wz-AlN with a cation-site Gd concentration of 8.33%, (0001)-oriented film at 0% biaxial strain, single Al₄₄Gd₄N₄₈ special quasirandom structure; r²SCAN (remark: not checked against measurements); lattice parameter a 3.173 Å; lattice parameter c 5.043 Å
gaseous TaH3⁻, quartet, anion of: tantalum trihydride; ωB97M-V//ωB97X-D3(BJ) (remark: the doublet is spin-contaminated, so the true gap may differ much); electronic spin-state splitting E_doublet − E_quartet 0.42 eV
isolated neutral He–Mn atom pair, lowest-energy state found, classical scattering from the repulsive branch, as a function of c.m. collision energy; scalar-relativistic MP2 (remark: not checked against measurements); diffusion cross section at 100 eV 1.19 Å²; diffusion cross section at 300 eV 0.562 Å²; diffusion cross section at 1000 eV 0.220 Å²; diffusion cross section at 3000 eV 0.0742 Å²
gas-phase dissociative ionization e⁻ + Hf(OMe)4(PH3) → Hf(OMe)3(PH3) + OCH3⁺ (rearranged) + 2 e⁻; r²SCAN-D4//ωB97X-D3(BJ) (remark: not checked against measurements); thermochemical threshold at 0 K 12.17 eV
wurtzite gallium mononitride (P6₃mc), substitutional arsenic impurity at the gallium site, lowest-energy configuration for each charge state; HSE06 (remark: not checked against measurements); P_min (q = +2, E_F at VBM), lowest principal value of the elastic dipole tensor P_ij (P > 0 for expansion) -2.9 eV; intermediate principal value of the elastic dipole tensor (positive = expansive) for charge state +2, Fermi level at the VBM 2.1 eV; elastic dipole tensor, max. principal value (q = +2, E_F at VBM, > 0 for expansion) 2.1 eV
the aqueous conversion of [NbO(C3H2O4)(OH)(H2O)2] (octahedral, singlet, ligand bound by 2 carboxyl O) to [NbO(C3H3O4)(OH)2(H2O)2] (octahedral, singlet, ligand bound by 1 carboxyl O, protonated at carboxyl O), balanced by liquid water; ligand, in any protonation state: malonate; ωB97M-V/SMD//B3LYP-D4 with 12 explicit outer waters and a learned potential's vibrations (remark: not checked against measurements; unsure by about 10 kJ/mol); standard Gibbs free energy change at 25 °C 4.0 kJ/mol
reactant complex of the gas-phase ligand exchange MoH2Cp2 + Zn(C2H5)2 → MoH(C2H5)Cp2 + ZnH(C2H5), spin-zero state; ωB97X-D3(BJ); Zn-H bond distance (bond that forms during the reaction) 2.06 Å; zinc-hydrogen bond order from Mayer analysis for the bond that the reaction forms 0.14
the gas-phase reaction GeCl3(OEt) → GeCl3(OH) + C2H4; PBE0-D3(BJ) (remark: not checked against measurements); 298 K reaction enthalpy 74.1 kJ/mol; reaction entropy at 298 K and 1 bar 166 J/(mol K)